Simulation summary

BaNiSnGe2 in I4mm, no. 107, Pt_Ni, 1 out of 5 by HSE => substitution energy -1.31 eV
ZrNb2MoS8 in P3m1, no. 156, Cr_Nb (site 1 of 2), 1 out of 6 by SevenNet-l3i5 (machine-learned potential) (remark: doubtful: it includes the strain energy of another functional's geometry) => substitution energy 1.59 eV
SrFe2NAs in Cmcm, P substituting for As, 1 in 6 by GGA-PBEsol (remark: doubtful: the cells may be in different spin or electronic states, so their differences needn't come from the stated change) => substitution energy -0.83 eV
Cu2HgSnTe4 in I-42m, Si substituting for Te, 1 in 16 by LDA (remark: doubtful: it includes the strain energy of another functional's geometry) => substitution energy 1.42 eV
Ca3Ag2Zn in P4/mmm, no. 123, Zr_Ca (next to 4 Ag and 4 Zn), 1 out of 12 by r²SCAN => substitution energy 0.28 eV
SrCa3Hf4O12 in Pm, no. 6, Ba_Ca (site 2 of 3), 1 out of 6 by rev-vdW-DF2 (remark: doubtful: it includes the strain energy of another functional's geometry) => substitution energy 0.65 eV
strontium tetraborate (SrB4O7) in Pmn2_1, Zn on the B site (site 2 of 2), 1 out of 16 by HSE => substitution energy 6.28 eV
anti-NiAs-type NbN, Hf_Nb, 1 out of 18 by GGA-PBEsol => substitution energy -0.97 eV